{"formula": "Be2Zn3S4Te", "sg": "R3m, #160", "xc": "AM05", "remark": "doubtful: it includes the strain energy of another functional's geometry", "formation energy from the elements [eV/atom]": -0.67}
{"formula": "BeHg4Se5", "sg": "I-4, #82", "xc": "r²SCAN", "cell volume per atom [Å3/atom]": 26.4}